HSE06+D3(BJ) gives the point defect Te(S)^× in InGaSTe [#187] (32-atom cell, from the pure elements) (remark: doubtful: it includes the strain energy of another functional's geometry) a formation energy of 0.27 eV.
vdW-DF2 predicts that the point defect Au(i)^× in Zr4Au3In [#123] (32-atom cell, from the pure elements) (remark: doubtful: it includes the strain energy of another functional's geometry) has a formation energy of 4.19 eV.